DFT results

In6Ga2Se6TeS, sheet by r2SCAN -> ΔE<sub>f</sub> -0.63 eV atom⁻¹